Computed values

W(110) with adsorbed InCl3 and no other surface species or termination layer, coverage 0.88 per nm², reacted: split into In (on W) and 3 × Cl (on W), 3 In-Cl bonds opened | r²SCAN+rVV10 | q_Bader(adsorbate), summed over its original atoms -1.80 e | ΔWF on adsorption -0.52 eV
Co(0001) with adsorbed SiH3Cl and no other surface species or termination layer, coverage 1.19 per nm², reacted: split into SiH2Cl (on Co) and H (on Co), 1 Si-H bond opened | r²SCAN+rVV10 | q_Bader(adsorbate), summed over its original atoms -0.39 e | ΔWF on adsorption -0.20 eV | size of the Hirshfeld-partitioned spin moment on the adsorbed species 0.09 μ_B